At the r2SCAN+rVV10 level, the (100) surface of BaLu2O4 (Pnma) shows a surface energy of 1.2 J/m2.
According to r²SCAN, the (11-2) facet of Ca2MgB2O6 (C2/m, no. 12) has a surface energy of 0.7 J/m2.
At the r²SCAN level, the (211) surface of NiPt8 (I4/mmm) shows a surface energy of 1.9 J/m2.
According to r²SCAN, the (111) surface of Ta5Ga3 (I4/mcm) has a surface energy of 2.6 J/m2.
At the r²SCAN level, the (110) facet of perovskite NbCaO3 shows a surface energy of 1.4 J/m2.
At the r2SCAN+rVV10 level, the (40-1) facet of β-TeI (C2/m, no. 12) shows a surface energy of 0.2 J/m2.
According to r²SCAN, the (01-12) surface of Ti2Mn4Al3 (P-3m1) has a surface energy of 1.8 J/m2.
According to r²SCAN, the (101) surface of L10 CrPt (P4/mmm) has a surface energy of 2.1 J/m2.